Calculated properties

MeOH adsorbed on bare θ-TaN(0001), ending in Ta (non-dissociative adsorption, θ = 1.12 nm⁻²) was studied in RPBE (remark: the surface is metastable, as it has a lower form; at best metastable, as a reacted form is lower in r2SCAN+rVV10), where its shortest bond from adsorbate O to surface Ta equals 2.29 Å.